- PdRhY2 in #123: r2SCAN+SOC average DOS within approximately ±0.4 eV of the Fermi level 0.537 states/eV per atom
- AlCu2Ag2 in #156, point defect Au_Cu (site 4 of 4), Au doping level: 25%: PBEsol+D3(BJ) average DOS within approximately ±0.4 eV of the Fermi level 0.294 states/eV per atom
- TiRh3 in Pm-3m, Zr substituting for Ti, 25% Zr: DFT (LDA) average DOS within approximately ±0.4 eV of the Fermi level 0.880 states/eV per atom
- NbIr3 in Pm-3m, Mo substituting for Ir, 1 in 24: OFR2 average DOS within approximately ±0.4 eV of the Fermi level 0.481 states/eV per atom
- Pd6SnTe2 in P31m, Cl substituting for Te, 1 in 12: DFT-r2SCAN average DOS within approximately ±0.4 eV of the Fermi level 0.414 states/eV per atom
- Al4Ni3Co2Ti in #99, point defect Zn_Al (site 2 of 4), Zn doping level: 25%: DFT (LDA) average DOS within approximately ±0.4 eV of the Fermi level 0.643 states/eV per atom
- SnTi2N in #194: DFT-HSE06 average DOS within approximately ±0.4 eV of the Fermi level 0.478 states/eV per atom
- Al2Co3Nb in #123: AM05 average DOS within approximately ±0.4 eV of the Fermi level 0.626 states/eV per atom
- In2IrBa in #160, point defect Ge_In (site 2 of 2), 1 out of 16: DFT-HSE06 average DOS within approximately ±0.4 eV of the Fermi level 0.423 states/eV per atom
- AlRhU in #189: DFT-PBEsol average DOS within approximately ±0.4 eV of the Fermi level 1.721 states/eV per atom, spin polarization near the Fermi level 51.52 %, highest spin moment of any atom 1.564 Bohr magnetons [observed: ordered moment = 0.94 μB (ZrNiAl type, for U, polarized neutron diffraction)]
- Zn3CuRh4 in #139, point defect V_Cu^{0}, 32-site supercell: DFT-r2SCAN average DOS within approximately ±0.4 eV of the Fermi level 1.066 states/eV per atom
- NpNi2Si2 in I4/mmm: DFT-r2SCAN average DOS within approximately ±0.4 eV of the Fermi level 0.998 states/eV per atom, highest spin moment of any atom 3.370 Bohr magnetons
- Ni2TaTe3 in #11: HISS average DOS within approximately ±0.4 eV of the Fermi level 0.288 states/eV per atom
- TiNb2Se6, point defect Cl_Se (next to 1 Nb and 2 Ti) in a sheet, 1 out of 18: DFT-PBEsol average DOS within approximately ±0.4 eV of the Fermi level 0.431 states/eV per atom
- Hf3Ge2 in #127: DFT-PBEsol average DOS within approximately ±0.4 eV of the Fermi level 0.645 states/eV per atom
- TaTi4Hf3N8 in #166, point defect V_Ti^{0} (site 1 of 2), 32-site supercell: DFT-HSE06 average DOS within approximately ±0.4 eV of the Fermi level 0.248 states/eV per atom
- NiV2Se6 in C2/m, Ti substituting for V, 1 in 6: HSE06+D3(BJ) average DOS within approximately ±0.4 eV of the Fermi level 0.162 states/eV per atom
- Rh6BSn4 in #194, point defect P_B, 1 out of 4: DFT-r2SCAN average DOS within approximately ±0.4 eV of the Fermi level 0.274 states/eV per atom
- Ga2InPd8 in #71, point defect Au_Pd (next to 2 Ga, 2 In and 7 Pd), 1 out of 24: DFT-r2SCAN average DOS within approximately ±0.4 eV of the Fermi level 0.350 states/eV per atom
- A15 PtV3, point defect Co_V, 1 out of 24: DFT-PBEsol average DOS within approximately ±0.4 eV of the Fermi level 1.203 states/eV per atom
- Mo5Nb5Si6 in #1, point defect V_Si^{0} (site 4 of 5), 32-site supercell: BEEF-vdW average DOS within approximately ±0.4 eV of the Fermi level 0.629 states/eV per atom
- Nb14WZn in P4/mmm, neutral W-on-Nb antisite (site 2 of 5), 32-atom cell: HISS average DOS within approximately ±0.4 eV of the Fermi level 0.828 states/eV per atom
- Au2ScMgSi2 in #38: DFT (LDA) average DOS within approximately ±0.4 eV of the Fermi level 0.314 states/eV per atom
- Ag2K3F7 in #68, point defect Cu_Ag, 1 out of 4: vdW-DF2 average DOS within approximately ±0.4 eV of the Fermi level 0.286 states/eV per atom, net spin magnetic moment per cell 0.001 Bohr magnetons, highest spin moment of any atom 0.000 Bohr magnetons